First-principles data

bare β-Si3N4(0001), Sn atom (bonded to 4 N, and to N of the surface) of intact adsorbed Sn(NMe2)4, coverage 0.67 per nm² by r²SCAN on r²SCAN+rVV10 geometries (remark: the surface is metastable, as it has a lower form) => Bader charge of Sn (ground state) 2.13 e
SF6 on the aminated (001) surface of monoclinic HfO2, carrying 3.8 bridging NH2 and 3.8 bridging OH groups per nm², undissociated, 0.95 molecules/nm² by rev-vdW-DF2//r²SCAN+rVV10 (remark: not checked against measurements; the surface is metastable, as it has a lower form) => adsorption energy (negative if bound) -0.22 eV
O vacancy near the a-Al2O3/SnO(001) interface, molecular O2 reference state, Fermi level at Ev of SnO, site bonded to 3 Al lying 4.9 Å into amorphous Al2O3 from interface 2 by HISS (remark: one site in one model; a lower structure may be missing; not checked against measurements) => formation energy (charge +2) 5.95 eV
4H-SiC in P6_3mc, C-on-Si antisite next to a substitutional N impurity at the C site, 4H polytype, charge 0, spin 1/2, on the hexagonal site of C and the quasi-cubic site of Si, about Cs symmetry, nucleus: N with 3 Si at 1.77 Å, part of the defect, 2.76 Å from the atom with the most spin by r²SCAN on HSE06 geometries (remark: in a test radical the isotropic part was over 25% off the all-electron value) => isotropic ¹⁴N hyperfine coupling a 9.66 MHz, axial ¹⁴N hyperfine coupling b (A∥ = a + 2b) 1.13 MHz